* tetragonal ruthenium dioxide (#136): RPBE spin magnetic moment μ_S on the ruthenium atom 0.00 Bohr magnetons